When Sn7S2Se2Te3 [C2/m] is calculated with DFT-PBEsol, the ΔEf is -0.4 eV atom⁻¹. When Mg2CdTe3 [Cc] is calculated with revTPSS (remark: doubtful: it includes the strain energy of another functional's geometry), the ΔEf is -0.7 eV atom⁻¹. When Mo2Sn3Pb [Fmm2] is calculated with PET-OMat-S (machine-learned potential), the ΔEf is 0.1 eV atom⁻¹. We ran hybrid DFT (HSE06) on double antiperovskite Na6OSI2 and found that its ΔEf is -1.3 eV atom⁻¹. We ran DFT-PBEsol on Hg3SSeTe [Cm] and found that its ΔEf is -0.2 eV atom⁻¹. When Mn2AlB2 MAB phase [Cmmm] is calculated with DFT (r2SCAN), the ΔEf is -0.4 eV atom⁻¹. When Ti2InC MAX phase is calculated with hybrid DFT (HSE06), the ΔEf is -0.8 eV atom⁻¹. We ran DFT (r2SCAN) on CoIn2Cu [P4/mmm] (remark: not the ground state) and found that its ΔEf is 0.1 eV atom⁻¹. We ran DFT (LDA) on ilmenite-type LiNbO3 (remark: doubtful: it includes the strain energy of another functional's geometry) and found that its ΔEf is -2.9 eV atom⁻¹. When LiNbO3 (hexagonal, R3c) is measured, the formation enthalpy is -1365.2 kJ/mol (298 K). When RbNaZrF6 [P312] is calculated with PET-MAD-S 1.6 (machine-learned potential), the ΔEf is -3.7 eV atom⁻¹. We ran LAK on ZrCuSiAs-type LaZnAsO (remark: doubtful: it includes the strain energy of another functional's geometry) and found that its ΔEf is -2.1 eV atom⁻¹. We ran DFT (LDA) on AlWCN [P3m1] (remark: doubtful: it includes the strain energy of another functional's geometry) and found that its ΔEf is -0.5 eV atom⁻¹. We ran PET-OMAD-S (machine-learned potential) on InGaPSb [Pmm2] and found that its ΔEf is -0.1 eV atom⁻¹. When Sc4GeSe2S [P2/m] is calculated with DFT-PBEsol, the ΔEf is -1.6 eV atom⁻¹. When Y6Cd2AlIn3 [I4mm] is calculated with DFT-PBEsol, the ΔEf is -0.5 eV atom⁻¹. When CuYGe [P63mc] is calculated with hybrid DFT (HSE06), the ΔEf is -0.8 eV atom⁻¹. We ran PET-OMat-S (machine-learned potential) on SiSe2 [Pa-3] (remark: doubtful: it includes the strain energy of another functional's geometry) and found that its ΔEf is 0.0 eV atom⁻¹. Experiment gives SiSe2 (phase not stated) a formation enthalpy of -177.6 kJ/mol (single crystal, 298.15 K, fluorine combustion calorimetry). We ran PET-OMat-S (machine-learned potential) on RbCoSe2 [I-4m2] and found that its ΔEf is -0.5 eV atom⁻¹. When AlB4Sb5 [R3m] is calculated with DFT-PBEsol, the ΔEf is 0.4 eV atom⁻¹. When HfZr2MoN4 [P3m1] is calculated with r²SCAN+SOC, the ΔEf is -1.4 eV atom⁻¹. When MgZnCdSe2Te [P1] is calculated with DFT (r2SCAN), the ΔEf is -0.9 eV atom⁻¹. We ran DFT (r2SCAN) on Ca4Sn2Te3Se3 [C2/m] and found that its ΔEf is -1.5 eV atom⁻¹. When Al2SeSBr2 [P-1] is calculated with DFT (LDA) (remark: doubtful: it relaxed to a cell whose proportions differ from the given one's by over 8%), the ΔEf is -1.2 eV atom⁻¹. When Mg3Pd6Ag2Au [C2/m] is calculated with DFT-PBEsol, the ΔEf is -0.5 eV atom⁻¹. When AlInWO6 [P312] is calculated with DFT (LDA), the ΔEf is -2.5 eV atom⁻¹. We ran DFT (LDA) on Rb2H2S [C2/c] and found that its ΔEf is -0.8 eV atom⁻¹. When Cr3Si-type Nb3Si is calculated with DFT-PBEsol, the ΔEf is -0.4 eV atom⁻¹. We ran r²SCAN+D3(BJ)-ATM on elpasolite Cs2NaInBr6 and found that its ΔEf is -1.8 eV atom⁻¹. When Ni6Cu2C [Fm-3m] is calculated with DFT (LDA), the ΔEf is 0.0 eV atom⁻¹. We ran OFR2 on Nb3Mo3AlSn [R3] and found that its ΔEf is -0.2 eV atom⁻¹. We ran DFT (LDA) on CaFe2Al3 [P4/mmm] (remark: doubtful: it relaxed to a cell whose proportions differ from the given one's by over 8%) and found that its ΔEf is -0.3 eV atom⁻¹. We ran DFT (r2SCAN) on ordered In0.2Ga0.8Sb [I-4m2] and found that its ΔEf is -0.2 eV atom⁻¹.